zinc-blende aluminum arsenide in F-43m, #216, Al vacancy, μ_tot(q = -1) = 2 μB, μ_tot(q = -2) = 1 μB | HISS (remark: the spin is unsure; from an extrapolated curve; such barriers missed their lab check, and real ones can be far lower) | ΔE_b for electron capture, q = -1 (classical, from potential energy curves along the configuration coordinate) 0.41 eV | E_b,p (classical, CC diagram, q = -2 before capture) 1.03 eV
baddeleyite (zirconia), pair made of Zr-site La and O-site N, charge +1, spin 1/2, on the O site with 3 Zr at a mean 2.09 Å, about C1 symmetry, nucleus: Zr with 7 O at 2.06 to 2.33 Å, 3.22 Å from the atom with the most spin | HSE06 (remark: the isotropic part is numerically unsure by about 3 MHz; the isotropic part lacks core polarization) | a_iso(⁹¹Zr) -12.9 MHz